First-principles data

WC gives La2Ni2SnSiN2 [P4mm] a heat of formation of -1.04 eV atom⁻¹. SevenNet-0 (machine-learned potential) gives BaCa3O4 [#65] a heat of formation of -2.77 eV atom⁻¹. r²SCAN-L gives InGa6As7 [#160] (remark: doubtful: it includes the strain energy of another functional's geometry) a heat of formation of -0.39 eV atom⁻¹. GGA-PBEsol gives Na2TiN2 [P-3m1] a heat of formation of -0.66 eV atom⁻¹. DFT-LDA predicts that Zn3SiGe2C3S3 [#157] (33% unlike-species pairs, P31m ordering) (remark: doubtful: it includes the strain energy of another functional's geometry) has a heat of formation of -0.08 eV atom⁻¹. GGA-PBEsol gives Zr3Se [Cmcm] a heat of formation of -0.78 eV atom⁻¹. GGA-PBEsol predicts that Hf5Mo4 [#164] has a heat of formation of -0.03 eV atom⁻¹. AM05 gives SrC2 [P-1] (started as P-1 (form 1)) (remark: doubtful: it includes the strain energy of another functional's geometry) a heat of formation of 0.11 eV atom⁻¹. Experiment gives SrC2 (I4/mmm) a formation enthalpy of -18 kcal/mol (298 K). r²SCAN predicts that Ge3Si2C3 [#42] has a heat of formation of 0.28 eV atom⁻¹. BLYP predicts that Ta5WMo6 [#71] (remark: doubtful: it includes the strain energy of another functional's geometry) has a heat of formation of -0.14 eV atom⁻¹. rVV10 predicts that C8H26Al2N4 [P-1] (remark: doubtful: the cell isn't fully relaxed) has a heat of formation of -0.23 eV atom⁻¹. PET-OMat-S (machine-learned potential) predicts that CuPd5 [R32] has a heat of formation of -0.02 eV atom⁻¹. GGA-PBEsol gives TiGeSi2O8 [Pm] a heat of formation of -2.61 eV atom⁻¹. r²SCAN+D3(BJ) gives C2H12B2N2 [#14] a heat of formation of -0.26 eV atom⁻¹. TM gives Mn2FePt2CoAl2 [#115] (remark: doubtful: it includes the strain energy of another functional's geometry) a heat of formation of -0.51 eV atom⁻¹. HSE predicts that TiNbNi2Cu [#40] has a heat of formation of -0.14 eV atom⁻¹. r²SCAN gives K2LaYO4 [#10] a heat of formation of -2.98 eV atom⁻¹. MS2 gives MgIr2CoC [#123] a heat of formation of 0.01 eV atom⁻¹. MS-PBEl gives Hf3MoS5Te3 [#156] (remark: doubtful: it includes the strain energy of another functional's geometry) a heat of formation of -1.00 eV atom⁻¹. AM05 predicts that Zr2S2SeTe [#11] (remark: doubtful: it includes the strain energy of another functional's geometry) has a heat of formation of -1.41 eV atom⁻¹. AM05 predicts that Mg2STe [Pmc21] (remark: doubtful: it includes the strain energy of another functional's geometry) has a heat of formation of -1.04 eV atom⁻¹. HSE gives InGa4AlP6 [Pmm2] a heat of formation of -0.50 eV atom⁻¹. MACE-MPA-0 (machine-learned potential) gives CaLaIrPt [#38] a heat of formation of -0.76 eV atom⁻¹. rSCAN predicts that VNiSi [#194] (remark: doubtful: it includes the strain energy of another functional's geometry) has a heat of formation of -0.50 eV atom⁻¹.